Computed values

With linear response in r2SCAN, we obtain for CuTi3O (Cmcm) a λep of 0.58.
With linear response in r2SCAN, we obtain for CaAgAs2 (Pnma) a λep of 0.60.
With linear response in r2SCAN, we obtain for RhTi3C2 (P63/mmc) a λep of 0.25.
With linear response in PBEsol, we obtain for Ti4SiN2 (Cmcm) a λep of 0.35.
With linear response in r2SCAN, we obtain for GaNiSc2Ge5 (Amm2) a λep of 0.48.
With linear response in r2SCAN, we obtain for In5Zr4 (I4/mmm) a λep of 1.02.
Calculations on Tl4Er3 (R-3) with linear response in r2SCAN yield a λep of 0.90.
With linear response in r2SCAN, we obtain for In2Au4Na (I4/mmm) a λep of 0.82.
Calculations on NbTiB4 (P6/mmm) with linear response in r2SCAN yield a λep of 0.31.
Calculations on Zr8ZnN4 (I4/m) with linear response in r2SCAN yield a λep of 0.54.
Calculations on ordered Sr0.5Ca0.5Zn (Pmc21) with linear response in r2SCAN yield a λep of 0.41.
With linear response in r2SCAN, we obtain for Al4MgCa (F-43m) a λep of 0.52.